Au1 N1 Y3 (space group Cmcm) was studied in DFT-r2SCAN, where its site moments (Au) equals 0.04 μB.
Within DFT-r2SCAN, Hf5 Rh1 Sb2 (space group I4/mcm) is found to have a site moments (Rh) of 0.08 μB.
Within r2SCAN+U, Np6 O12 Pu1 (space group P1̄) is found to have a site moments (Pu) of 4.33 μB.
Within DFT-r2SCAN, Ba2 Ca1 Sr9 (space group P4/mmm) is found to have a site moments (Ba) of 0.04 μB and a site moments (Ca) of 0.07 μB.
Within DFT-r2SCAN, Eu1 O7 Rb3 Si2 (space group P6₃/mmc) is found to have a site moments (Eu) of 5.95 μB.
Within DFT-r2SCAN, FeCo7 (space group Fmmm) is found to have a site moments (Fe) of 2.91 μB.
Ag1 Al2 B2 O7 (space group C2) was studied in DFT-r2SCAN, where its site moments (Ag) equals 0.48 μB.
Within r2SCAN+rVV10, Ce1 Li3 Te6 Y2 (space group C2/m) is found to have a site moments (Ce) of 1.04 μB.
Fe3 N1 Ta3 (space group Fd3̄m) was studied in DFT-r2SCAN, where its site moments (Ta) equals -0.07 μB.
Within DFT-r2SCAN, F9 Hg2 Li1 Rb3 (space group P3̄m1) is found to have a site moments (Hg) of 0.17 μB.
Within DFT-r2SCAN, CaRu3O12 (space group R3c) is found to have a site moments (Ru) of 0.25 μB.
Within DFT-r2SCAN, O1 Sc2 Si2 Y2 (space group I4/mmm) is found to have a site moments (Y) of 0.17 μB, a site moments (Sc) of 0.13 μB and a site moments (Si) of -0.04 μB.
Eu(OH)2Cl (space group P21/m) was studied in DFT-r2SCAN, where its site moments (Eu) equals 5.99 μB.
C14H26CoO20S2 (space group P-1) was studied in r2SCAN+U+rVV10, where its site moments (Co) equals 2.66 μB.
Within r2SCAN+U+rVV10, Br1 Co1 F2 (space group C2/m) is found to have a site moments (Co) of 2.63 μB and a site moments (F) of 0.09 μB.
Rh2SbO6 (space group P42/mnm) was studied in DFT-r2SCAN, where its site moments (Rh) equals 0.26 μB.